{"formula": "tetragonal La4YSn3(101) surface", "sg": "I4/mcm", "case": "8.3 Å film", "xc": "r2SCAN meta-GGA", "mean distance to the nearest neighbour [Å]": 3.197, "distance between the film's outermost nuclei [Å]": 6.783, "shortest distance between two atoms [Å]": 3.054}
{"formula": "Ti4Ta3CrN6", "sg": "C2/m", "xc": "PET-OMat-S (machine-learned potential)", "transverse speed of sound in a polycrystal [km/s]": 3.934, "elastic Debye temperature [K]": 583.6}
{"formula": "hexagonal RuCoNi2(11-20) surface", "sg": "P-6m2", "case": "7.6 Å film", "xc": "HSE06 hybrid DFT", "remark": "doubtful: the run may have ended in a false, metastable or unconverged electronic or spin state", "work function [eV]": 4.06}
{"formula": "CaSnGeP2", "sg": "R3m", "xc": "LAK", "remark": "doubtful", "refractive index at 589 nm": 4.150}